Computed values

Crystal, Symmetry, System, experiment, Functional, Remark, Result
orthorhombic NbNiSi4, No. 22, pressurized to 2 GPa, -, optB88-vdW, -, volume 14 Å³/atom
monoclinic Mo2Nb2Se5Te3, No. 6, uniaxial strain ε = -0.8% along [001], -, r²SCAN+rVV10, -, "density of states within about 0.4 eV of the Fermi level 0.376 states/eV per atom; energy relative to the unstrained cell 0.302 meV/atom; uniaxial stress, positive in tension -0.354 GPa"
tetragonal IrO4Ru, No. 113, biaxially strained by +1.5% in the (110) plane, -, r2SCAN meta-GGA, -, volume 11 Å³/atom
tetragonal Fe, No. 139, -, "Fe (γ, Fm-3m): ordered moment 0.7 μB (for Fe, neutron diffraction)", GGA-PBE, -, density of states within about 0.4 eV of the Fermi level 1.259 states/eV per atom; largest spin moment on one atom 1.547 μB
trigonal C2MoZr, No. 156, -, -, GGA-PBEsol, -, density of states within about 0.2 eV of the Fermi level 0.467 states/eV per atom
RuNiCl6, -, "sheet, -1% biaxial strain in its plane", -, GGA-PBEsol, -, ionization energy 6.2 eV
orthorhombic B3N2P, No. 44, uniaxial strain ε = +0.8% along [100], -, r2SCAN meta-GGA, -, "energy relative to the unstrained cell 0.763 meV/atom; uniaxial stress, positive in tension 4.381 GPa"
rhombohedral ordered ZnSe0.5Te0.5, No. 160, uniaxial strain ε = -1% along [0001], -, CHGNet 0.3.0 (machine-learned potential), -, volume 27 Å³/atom
tetragonal AsEuGaRu2, No. 107, -, -, MACE-MPA-0 (machine-learned potential), -, formation energy -0.6 eV/atom
tetragonal CoO2SrTe, No. 123, -, -, GGA-PBE, -, largest spin moment on one atom 1.993 μB
CdSnO2, P4mm, -, -, rev-vdW-DF2, -, volume 17 Å³/atom
rhombohedral CGeSi2, No. 160, uniaxial strain ε = +1.5% along [11-20], -, GGA-PBE, -, "density of states within about 0.2 eV of the Fermi level 0.206 states/eV per atom; energy relative to the unstrained cell 0.653 meV/atom; uniaxial stress, positive in tension 1.357 GPa"
rhombohedral ordered MgSe0.4Te0.6, No. 160, -, -, PET-OMAD-S (machine-learned potential), -, volume 30 Å³/atom
orthorhombic BrNNb, No. 31, uniaxial strain ε = +1.5% along [100], -, r2SCAN meta-GGA, -, density of states within about 0.2 eV of the Fermi level 0.429 states/eV per atom
trigonal MoSe4Ta, No. 164, biaxially strained by +0.75% in the (0001) plane, -, GGA-PBE, doubtful, density of states within about 0.4 eV of the Fermi level 0.348 states/eV per atom
tetragonal AgHf2, No. 139, -, -, r2SCAN meta-GGA, without LO-TO splitting, highest zone-center phonon frequency 162 cm-1